According to DFT-PBEsol, ordered Sr₀.₂₅Ca₀.₇₅F₂ (Pm3̄m) (under uniaxial strain of +3% in the [111] direction, other dimensions fixed) (remark: without LO-TO splitting) has a highest zone-center phonon frequency of 380 cm⁻¹. According to MACE-MPA-0 (machine-learned potential), PbCdSn₂S₄ (C2/m) (remark: without LO-TO splitting) has a highest zone-center phonon frequency of 254 cm⁻¹. At the PET-OMat-S (machine-learned potential) level, Pt₂MnSe₃ (P3̄m1) (remark: without LO-TO splitting) shows a highest zone-center phonon frequency of 235 cm⁻¹. According to DFT-PBEsol, NbFeP (F4̄3m) (remark: without LO-TO splitting) has a highest zone-center phonon frequency of 327 cm⁻¹.